DFT results

compound, symmetry, theory, result
TaW, Pm-3m, r2SCAN meta-GGA, imaginary dielectric function ε2 (interband only) at 3 eV 17; imaginary dielectric function ε2 (interband only) at 5 eV 22
La₂Ir₂Au, Immm, r2SCAN meta-GGA, imaginary dielectric function ε2 (interband only) at 0.5 eV 43; imaginary dielectric function ε2 (interband only) at 0.75 eV 40; imaginary dielectric function ε2 (interband only) at 1 eV 27; imaginary dielectric function ε2 (interband only) at 1.25 eV 19; imaginary dielectric function ε2 (interband only) at 1.5 eV 22; imaginary dielectric function ε2 (interband only) at 2 eV 14
HfNb₂Sb, Cmcm, r2SCAN meta-GGA, imaginary dielectric function ε2 (interband only) at 3 eV 17; imaginary dielectric function ε2 (interband only) at 5 eV 11
Sr2MgRh4Sn3, P-4m2, r2SCAN meta-GGA, imaginary dielectric function ε2 (interband only) at 0.5 eV 65; imaginary dielectric function ε2 (interband only) at 0.75 eV 46; imaginary dielectric function ε2 (interband only) at 1 eV 35; imaginary dielectric function ε2 (interband only) at 1.25 eV 27; imaginary dielectric function ε2 (interband only) at 1.5 eV 19; imaginary dielectric function ε2 (interband only) at 2 eV 15